{"formula": "monoclinic TlCoHfS₃", "sg": "P2₁/m, No. 11", "xc": "r²SCAN", "ΔE to next VB (same spin) [eV]": 0.00}
{"formula": "triclinic C₈H₁₈MnN₁₆O₆", "sg": "P1̄, No. 2", "xc": "r2SCAN+rVV10", "ΔE to next VB (same spin) [eV]": 0.15, "energy offset to the valence-band maximum of the other spin channel [eV]": 1.39}